Simulation summary

At the r2SCAN on HSE06 geometries level, Mn substituting for B in c-BN (charge +1, spin 1/2, about D2d symmetry, nucleus: B with 4 N at 1.54 to 1.57 Å, 2.61 Å from the atom with the most spin, mean of 4 alike) (remark: in a test radical the isotropic part was over 25% off the all-electron value) shows an isotropic component of the boron-11 hyperfine interaction of 15.4 MHz and a dipolar hyperfine coupling T of ¹¹B (A∥ = a_iso + 2T) of 2.15 MHz.